First-principles data

- Hf2Si in I4/mcm: LAK (remark: not checked against measurements) total Fermi surface area, summed over both spins 14.4 Å⁻², ⟨v_F⟩ 5.74 ×10⁵ m/s, N(E_F) 0.347 states/(eV atom)
- cubic ruthenium aluminide in Pm-3m, compressive loading in the [100] direction, uniaxial stress state: r2SCAN change in volume when compressed to 12% strain -4.6 %, change in volume when compressed to 14% strain -5.2 %, change in volume when compressed to 16% strain -5.4 %
- gaseous BH2(NMe2), name: (dimethylamino)borane: ωB97X-D3(BJ) Hirshfeld charge of the boron atom 0.11 e, stockholder (Hirshfeld) charge on each H atom attached solely to the central B -0.07 e, dimethylamido ligand charge (Hirshfeld) 0.02 e
- H-terminated Si(100)-(2×1), one H per surface dimer atom, reaction Mo(C6H6)2 → Mo(C6H6)* + C6H6, 1.18 nm² surface unit cell: r²SCAN+rVV10 (remark: this method missed its lab check on barriers; a lower path may exist; other bonds change too; the saddle covers only part of the step) activation energy E_a referenced to the adsorbed state 1.67 eV
- clean β-Si3N4(10-10) surface, F atom (bonded to Si of the surface) of reacted HF (split into F (on Si) and H (on N)), θ = 0.76 nm⁻²: PBEsol ΔSCF on r²SCAN+rVV10 geometries (remark: not checked against measurements; other products may be lower) F 1s binding energy shift relative to F bonded to H in gas-phase HF -2.21 eV
- SbI3/Cu(111), clean surface, coverage 1.14 per nm², reacted: split into Sb (on Cu) and 3 × I (on Cu), 3 I-Sb bonds opened: rev-vdW-DF2 (remark: the same calculation in r2SCAN+rVV10 missed its lab check) reactive adsorption energy relative to the gas-phase molecule (negative = exothermic) -4.36 eV
- the gas-phase ligand exchange HfF4 + AlI3 → HfF3I + AlFI2: collision-limit rate theory on ωB97M-V//ωB97X-D3(BJ) (remark: not checked against measurements; no saddle was found, and the real rate may be far lower; the pair may be trapped as a complex) common logarithm of an upper bound on the second-order rate coefficient in cm³ molecule⁻¹ s⁻¹ at 100 °C in the infinite-pressure limit -9.9, common logarithm of an upper bound on the second-order rate coefficient in cm³ molecule⁻¹ s⁻¹ at 200 °C in the infinite-pressure limit -9.8, common logarithm of an upper bound on the second-order rate coefficient in cm³ molecule⁻¹ s⁻¹ at 300 °C in the infinite-pressure limit -9.7, common logarithm of an upper bound on the second-order rate coefficient in cm³ molecule⁻¹ s⁻¹ at 400 °C in the infinite-pressure limit -9.7
- gas-phase reaction HCOOH → COOH + H: r²SCAN+rVV10//PBE0-D3(BJ) (remark: not checked against measurements) ΔH_298K of reaction 393.5 kJ/mol
- orthorhombic-phase Hf0.5Zr0.5O2 with TiN(111) top and bottom electrodes and 5.6 O atoms added per nm², Zr atom (bonded to 6 O at 2.05 to 2.31 Å; 2.2 Å from the defect's centre; 2.8 Å into the orthorhombic Hf0.5Zr0.5O2 from the electrode's outer plane that the polarization points away from) at an O vacancy (1.3 Å outside the electrode's outer plane that the polarization points away from) in a stack: PBEsol ΔSCF on r²SCAN geometries (remark: atoms' shifts narrowly missed their lab check; one small model of the interface; the oxide has a head-to-head domain wall; without the defect, a final state screened by an electron from the metal, up to 1 eV under the poorly screened one; a final state screened by an electron from the metal, up to 1 eV under the poorly screened one) Zr 3d chemical shift relative to the same atom in the absence of the defect -0.41 eV, initial-state term of ΔE_B(Zr 3d) relative to the same atom in the defect-free model -0.23 eV, final-state term of ΔE_B(Zr 3d) relative to the same atom in the defect-free model -0.18 eV
- pristine Ir(111), N atom (bonded to 2 H, and to 2 Ir of the surface) of intact adsorbed NH2, θ = 0.98 nm⁻²: r²SCAN ΔSCF on r²SCAN+rVV10 geometries (remark: not checked against measurements) N 1s binding energy shift relative to N bonded to 3 H in gas-phase NH3, with the work function of the adsorbate-free surface added -1.55 eV, N 1s BE shift due to initial-state effects, relative to N with bonds to 3 H in NH3 vapor, with the adsorbate-free surface's WF added 3.22 eV, screening contribution ΔE_scr to the N 1s XPS shift from N with 3 H nearest neighbours in NH3 vapour, after adding the surface's pre-adsorption work function -4.77 eV
- a-InGaZnO (In:Ga:Zn = 1:1:2), O atom (bonded to 1 In, 1 Ga and 2 Zn; 3.88 Å from the defect) at an O vacancy (charge +2; the missing O was bonded to 2 Ga and 1 Zn; nearest metals Ga at 1.7 Å, Zn at 1.9 Å, Ga at 1.9 Å, Zn at 3.3 Å and In at 3.3 Å): r2SCAN (remark: such values missed their lab check; a learned potential made the glass; the structure isn't a minimum in HSE06; includes a lasting rearrangement of the glass) ¹⁷O quadrupolar coupling constant C_Q 2.88 MHz, quadrupole asymmetry parameter η 0.26
- 4H-SiC in P63mc, Cl on C's site next to a vacancy of Si, 4H polytype, charge +1, spin 1, on the hexagonal site of Si and the quasi-cubic site of C, about Cs symmetry, nucleus: Si with 4 C at 1.83 to 1.91 Å, 1.83 Å from the atom with the most spin, mean of 4 alike: PBEsol on HSE06 geometries N↑ − N↓ in the atom's Voronoi cell 0.014 electrons